Computed values

We ran DFT-r2SCAN on an O atom (bonded to 3 In; 2.72 Å from the defect) at an O vacancy holding two H (charge +2; as one H on metal and a hydroxyl; the missing O was bonded to 2 In and 1 Ga; nearest metals Ga at 1.9 Å, In at 2.0 Å, In at 2.3 Å, Ga at 3.3 Å and Zn at 3.6 Å) in amorphous InGaZnO4 generated with a cooling rate of 3 K/ps (remark: such values missed their lab check; a learned potential made the glass) and found that its quadrupole coupling C_Q of ¹⁷O is 3.37 MHz and its field-gradient asymmetry η is 0.49.